Simulation summary

## rhombohedral SnCdO$_3$
HSE06+D3 results
calculated E$_g$: 2.97 eV
measured: band gap 3.07 eV (ilmenite)

## Ga$_3$Sc$_2$Y$_9$S$_{21}$ in R3, No. 146
DFT-HSE06 results
calculated E$_g$: 3.02 eV

## RuBa$_3$NaO$_6$ in R-3c, No. 167
DFT-r2SCAN results
calculated E$_g$: 1.65 eV

## CdBeSi$_2$P$_4$ in I-4, No. 82
DFT-HSE06 results
calculated E$_g$: 2.05 eV